{"compound": "OsLuBa₂O₆", "space_group": "Fm-3m", "method": "r²SCAN+SOC", "magnetocrystalline anisotropy K [MJ/m³]": 2.16, "magnetocrystalline anisotropy (MCA) [meV per magnetic atom]": 1.9}